fluorinated (-111)-oriented slab of monoclinic HfO2 with 18.3 × 10¹⁴ fluorine atoms per cm², reaction Hf(C2H5)2* + F* + Zn(C2H5)2(g) → Hf(C2H5)3* + ZnF(C2H5)(g) at a top Hf atom (originally bonded to 6 F; already out on the surface, 6.3 Å from its lattice site), for a reconstructed variant of the surface, lateral cell area 1.31 nm² by rev-vdW-DF2//r2SCAN+rVV10 (remark: not checked against measurements; the surface has many rebuilt forms, and lower ones may exist; the surface is metastable, as it has a lower form) -> reaction energy for uptake of the ligand 1.29 eV
CdF2(111), reaction CdI* + F* + SiI4(g) → CdI2* + SiFI3(g) at a top Cd atom (originally bonded to 7 F), 1.50 nm² cell by r2SCAN+rVV10 (remark: not checked against measurements; a state may be metastable) -> reaction energy for uptake of the ligand -1.63 eV
α-AlF3(01-12) at its sixfold site, reaction Al(CH3)2* + F* + Al(CH3)3(g) → Al(CH3)3* + AlF(CH3)2(g) at a top Al atom (originally bonded to 6 F), 1.92 nm² cell by HSE06-D3(BJ)//r2SCAN+rVV10 (remark: not checked against measurements) -> reaction energy for uptake of the ligand 0.55 eV
ZrF4 (β polymorph), (100) surface, reaction Zr* + DME(g) → Zr(DME)* (DME = 1,2-dimethoxyethane) at a top Zr atom (originally bonded to 6 F), surface unit cell of 1.54 nm² by rev-vdW-DF2//r2SCAN+rVV10 (remark: not checked against measurements) -> reaction energy for uptake of the ligand -1.44 eV
α-Al2O3(0001) slab with a fluorinated surface holding 10.2 F per nm², reaction Al(OH)* + F* + H2O(g) → Al(OH)2* + HF(g) at a top Al atom (originally bonded to 3 F and 3 O), for a reconstructed variant of the surface, lateral cell area 1.37 nm² by ωB97M-V//r2SCAN+rVV10 (remark: not checked against measurements; the surface has many rebuilt forms, and lower ones may exist) -> reaction energy for uptake of the ligand 0.07 eV
(10-14) surface of CoCl2 with one extra CoCl2 unit, reaction Co* + Cl* + HBr(g) → CoBr* + HCl(g) at the added Co atom (originally bonded to 4 Cl), surface unit cell of 1.49 nm² by RPBE//r2SCAN+rVV10 (remark: not checked against measurements; its electronic state is in doubt) -> reaction energy for uptake of the ligand -0.13 eV
(100) facet of δ-ZnCl2, reaction Zn(SMe2)* + SMe2(g) → Zn(SMe2)2* at a top Zn atom (originally bonded to 4 Cl), surface unit cell of 1.82 nm² by RPBE//r2SCAN+rVV10 (remark: not checked against measurements; a state may be metastable) -> reaction energy for uptake of the ligand 0.46 eV
ZrF4 (β polymorph), (-111) surface, reaction Zr(C2H5)2* + F* + C2H6(g) → Zr(C2H5)3* + HF(g) at a top Zr atom (originally bonded to 6 F), surface unit cell of 1.80 nm² by HSE06-D3(BJ)//r2SCAN+rVV10 (remark: not checked against measurements) -> reaction energy for uptake of the ligand 3.05 eV
fluorinated rutile SnO2(110), with 9.3 F per nm², reaction Sn* + TMEDA(g) → Sn(TMEDA)* (TMEDA = tetramethylethylenediamine) at a top Sn atom (originally bonded to 5 O and 1 F), 1.29 nm² cell by r2SCAN+rVV10 (remark: not checked against measurements; a state may be metastable; its electronic state is in doubt; sensitive to the slab's thickness) -> reaction energy for uptake of the ligand -0.21 eV
(010) surface of YF3 with one extra YF3 unit, reaction Y* + F* + Hacac(g) → Y(acac)* + HF(g) at the added Y atom (originally bonded to 6 F), surface unit cell of 1.66 nm² by HSE06-D3(BJ)//r2SCAN+rVV10 (remark: not checked against measurements) -> reaction energy for uptake of the ligand -0.48 eV
LaCl3 (10-10), reaction La(NMe2)* + Cl* + HNMe2(g) → La(NMe2)2* + HCl(g) at a top La atom (originally bonded to 8 Cl), surface unit cell of 1.96 nm² by ωB97M-V//r2SCAN+rVV10 (remark: not checked against measurements) -> reaction energy for uptake of the ligand 1.55 eV
fluorinated anatase TiO2(101), with 10.3 F per nm², reaction Ti(NMe2)3* + F* + Ga(NMe2)3(g) → Ti(NMe2)4* + GaF(NMe2)2(g) at a top Ti atom (originally bonded to 4 O and 2 F), 1.16 nm² cell by rev-vdW-DF2//r2SCAN+rVV10 (remark: not checked against measurements; a state may be metastable) -> reaction energy for uptake of the ligand 1.26 eV
MnCl2 (10-14), reaction Mn* + Cl* + HBr(g) → MnBr* + HCl(g) at a top Mn atom (originally bonded to 5 Cl), surface unit cell of 1.58 nm² by HSE06-D3(BJ)//r2SCAN+rVV10 (remark: not checked against measurements) -> reaction energy for uptake of the ligand -0.17 eV
fivefold site of FeF3(01-12), reaction Fe* + F* + CH4(g) → Fe(CH3)* + HF(g) at a top Fe atom (originally bonded to 5 F), surface unit cell of 1.33 nm² by HSE06-D3(BJ)//r2SCAN+rVV10 (remark: not checked against measurements; its electronic state is in doubt) -> reaction energy for uptake of the ligand 1.55 eV
NiF2 (110), reaction Ni* + F* + HBr(g) → NiBr* + HF(g) at a top Ni atom (originally bonded to 5 F), surface unit cell of 1.20 nm² by ωB97M-V//r2SCAN+rVV10 (remark: not checked against measurements; a state may be metastable) -> reaction energy for uptake of the ligand 0.03 eV
CuCl (110), reaction Cu* + Cl* + H2(g) → CuH* + HCl(g) at a top Cu atom (originally bonded to 3 Cl), surface unit cell of 1.60 nm² by ωB97M-V//r2SCAN+rVV10 (remark: not checked against measurements; the whole slab distorted, so it may not be the real surface) -> reaction energy for uptake of the ligand 0.47 eV